Simulation summary

When MgPd2As [Pnma] is calculated with PBEsol, the θD from the mean sound velocity is 288.7 K.
When Zr2Ta2WC5 [C2/m] is calculated with PBEsol, the θD from the mean sound velocity is 621.8 K.
We ran PET-OMAD-S+D3(BJ) (machine-learned potential) on Sb4Te4Se3S [P1] and found that its θD from the mean sound velocity is 176.8 K.
We ran r2SCAN on BaAl2S2Se2 [Cccm] and found that its θD from the mean sound velocity is 256.9 K.
We ran HSE06 on Ca3MgF8 [Immm] and found that its θD from the mean sound velocity is 419.2 K.
We ran PBEsol on Zr2MoSi6 [C222] and found that its θD from the mean sound velocity is 628.8 K.
We ran MACE-MPA-0 (machine-learned potential) on Sn3Bi6Sb2As [C2/m] and found that its θD from the mean sound velocity is 151.8 K.
We ran PBEsol on PtNi2B [Cmcm] and found that its θD from the mean sound velocity is 351.5 K.
When Sn2Si5 [C2/m] is calculated with PET-MAD-S 1.6 (machine-learned potential), the θD from the mean sound velocity is 380.9 K.
We ran HSE06 on RbK2Br3 [P1] and found that its θD from the mean sound velocity is 149.3 K.
We ran PBEsol on WInO4 [P21/c] and found that its θD from the mean sound velocity is 444.3 K.
We ran PBEsol on La2OS2 [Cmc21] and found that its θD from the mean sound velocity is 308.1 K.